[r2SCAN] As replacing Si at a Si dangling bond with two C and one N back bonds near the 4H-SiC(11-20)/nitrided SiO2 interface, depth 0.7 Å in 4H-SiC, interface 2 (remark: one site in one model; not checked against measurements): passivation reaction energy (negative if exothermic) exchanging atoms with grey As and Si (Fermi level at mid-gap of 4H-SiC) = 0.36 eV